Within r2SCAN+rVV10, the band of the bend of OH bonded to two Al (the 3rd highest in wavenumber of 4 such; 2 modes per cell) at the reacting site before the step Ru(chd)(CO)3 → Ru(chd)(CO)2* + CO (chd = 1,3-cyclohexadiene) on hydroxylated α-Al2O3(0001) (15.3 bridging OH/nm²) (cell covering 1.4 square nanometres) (remark: not checked against measurements; less sure, as it couples to atoms that were held) is found to have an infrared intensity per cell for polarization perpendicular to the surface of 3.6 km/mol. The band of the symmetric C-H stretch of CH2 bonded to C and N (mixed with the symmetric C-H stretch of CH3 bonded to C; one mode per cell) at the reacting site after the step O-H* + SiMe3(NEt2) → O-SiMe2(NEt2)* + CH4 on α-cristobalite SiO2(101) with 4.9 single silanols per nm² (1.6 nm² cell) was studied in r2SCAN+rVV10 (remark: not checked against measurements; the product may have lower forms), where its infrared intensity per cell for polarization perpendicular to the surface equals 3.6 km/mol. Within GGA-PBEsol, the band of the symmetric C-H stretch of CH3 bonded to Si (one mode per cell) at the reacting site after the step SiH3CH3(g) → SiH2CH3* + H* (at two bonded surface atoms (bare Si and bare Si)) on otherwise H-covered Si(110) (1.3 nm² cell) (remark: not checked against measurements; the product may have lower forms) is found to have an infrared intensity per cell for polarization perpendicular to the surface of 1.0 km/mol. Within GGA-PBEsol, the band of the Si-N stretch of NH bonded to Hf and Si (mixed with the rock of NH2 bonded to Si; one mode per cell) at the reacting site after the step N-H* + HfCp(NMe2)3 → N-Hf(C5H5)(NMe2)2* + HNMe2 on β-Si3N4(0001) with surface densities of 6.0 nm⁻² for NH2 and 6.0 nm⁻² for NH (cell covering 1.5 square nanometres) (remark: not checked against measurements; the product may have lower forms) is found to have an infrared intensity per cell for polarization perpendicular to the surface of 56 km/mol. The band of the antisymmetric C-H stretch of CH2 bonded to C and Ir (one mode per cell) at the reacting site before the step ZnEt* → Zn* + Et* (earlier: ZnEt2 dissociates at its bond to Et) on bare (111)-oriented Ir (cell covering 1.0 square nanometres) was studied in r2SCAN+rVV10 (remark: not checked against measurements; noisy force constants), where its infrared intensity per cell for polarization perpendicular to the surface equals 0.0 km/mol. The band of the rock of CH3 bonded to three Mo (mixed with the Mo-C stretch of CH3 bonded to three Mo; the lower in wavenumber of 2 such; one mode per cell) at the reacting site after the step InMe3 → InMe2* + Me* on bare Mo(110) (1.1 nm² cell) was studied in GGA-PBEsol (remark: not checked against measurements; the product may have lower forms), where its infrared intensity per cell for polarization perpendicular to the surface equals 0.1 km/mol. The band of the La-O stretch of O bonded to La and Mo (mixed with the antisymmetric La-O stretch of O bonded to three La and Mo; the lower in wavenumber of 2 such; 2 modes per cell) at the reacting site after the step MoO2Cl2 → MoO2Cl* + Cl* on bare hexagonal La2O3(0001) (1.2 nm² cell) was studied in GGA-PBEsol (remark: not checked against measurements; the product may have lower forms), where its infrared intensity per cell for polarization perpendicular to the surface equals 0.7 km/mol. The band of the symmetric In-C stretch of CH3 bonded to In (one mode per cell) at the reacting site after the step O-H* + InMe3 → O-InMe2* + CH4 on hydroxylated m-HfO2(-111) with 2.3 terminal and 2.3 bridging OH groups per nm² (cell covering 1.3 square nanometres) was studied in GGA-PBEsol (remark: not checked against measurements; another conformer than in r2SCAN+rVV10; noisy force constants; the product may have lower forms), where its infrared intensity per cell for polarization perpendicular to the surface equals 21 km/mol.